Within r2SCAN+rVV10, orthorhombic HgSbF7 in Pnma, No. 62 is found to have a volume of 17.3 Å³/atom.
monoclinic MoO3 in C2/c, No. 15 was studied in DFT (LDA), where its net moment equals 0.00 μB/atom.
Within DFT-r2SCAN, tetragonal HfTaMn2Co4Sb4 in I-4, No. 82 is found to have a density of 9.47 g/cm³, an energy above competing phases of 32 meV/atom, a cohesive energy of 4.48 eV/atom and a states at Fermi level of 0.30 per eV per atom.
rhombohedral LiInSe in R-3m, No. 166 was studied in r2SCAN+rVV10, where its energy of formation equals -0.86 eV/atom.
Within DFT-PBEsol, orthorhombic Sc6HfZr2 (011) in Amm2, No. 38 is found to have a surface energy of 1.46 J/m2.
Within DFT-r2SCAN, the (112) surface of W5B2S in I4/mcm is found to have a surface energy of 1.23 J/m2.
tetragonal Li2BaAl2O2N2 in P4_2/m, No. 84 was studied in DFT-r2SCAN, where its volume equals 11.9 Å³/atom.
Within DFT-r2SCAN, interstitial H (H_i) in tetragonal HfZrCN in P4/mmm, No. 123 is found to have a change of the cell's net moment with one H atom added of 0.00 μB.
Within DFT-r2SCAN, rhombohedral ZnTi2N3 in R3m, No. 160 is found to have a net moment of 0.00 μB/atom.
Within RPBE, the (010) surface of Er3Ru2GaGe2 in Cmc21 (remark: on (010), nearest to Ge) is found to have a barrier to splitting adsorbed N2 in RPBE of 1.18 eV, a barrier to splitting gaseous N2 in RPBE of 0.62 eV, an energy of N2's fragments side by side in RPBE of -1.45 eV and a transition-state energy for splitting N2 in RPBE of 0.62 eV.
rhombohedral Zn3Ge5Re4O6N10 in R3m, No. 160 was studied in DFT-r2SCAN, where its energy of formation equals -0.75 eV/atom.
Within DFT-r2SCAN, the (11-20) surface of MgSc2SnO6 in R-3 is found to have a surface energy of 1.34 J/m2.
Within DFT-HSE06, CaMn(BO3)2 in R-3 is found to have an energy of formation of -2.45 eV/atom.
Within DFT-r2SCAN, orthorhombic Ca2Mg3Au9 in C222, No. 21 is found to have a bulk modulus of 94 GPa.
Within r2SCAN+rVV10, the (0001) surface of Gd4IrTe3 in R-3m is found to have a surface energy of 0.81 J/m2.
Within DFT-r2SCAN, orthorhombic Zr2AuGa in Amm2, No. 38 is found to have a net moment of 0.00 μB/atom.
Within DFT-r2SCAN, Y3Sc3Ni2 in Pmc21 is found to have an energy of formation of -0.20 eV/atom.
Within r2SCAN, Reuss's bound at 300 K, rhombohedral Hf3Au2C2 in R-3m, No. 166 is found to have a Reuss bulk modulus at 300 K by r2SCAN of 166.6 GPa.
Within r2SCAN+U, triclinic Ba4Fe3Cr(SO4)8 in P1, No. 1 is found to have a largest atomic moment of 3.47 μB, a magnetisation of 0.00 T and a lead of parallel spins over the best other order of -1 meV per magnetic atom.
tetragonal YIr(CN)4 in I4/m, No. 87 was studied in r2SCAN+rVV10, where its bulk modulus equals 20 GPa.
Within DFT-r2SCAN, tetragonal Cr2Al (103) in I4/mmm, No. 139 is found to have a work function of 4.82 eV.
Within DFT-r2SCAN, orthorhombic BaSrTa2O7 in Immm, No. 71 is found to have a shear modulus of 76 GPa and a Young's modulus of 191 GPa.
Within r2SCAN+U, monoclinic Hg4Ti6Ta4O25 in C2, No. 5 is found to have a density of 7.45 g/cm³ and an energy above competing phases of 35 meV/atom.
monoclinic Lu2CrO6 in P2_1/m, No. 11 was studied in r2SCAN+U, where its shear modulus equals 43 GPa and its Young's modulus equals 110 GPa.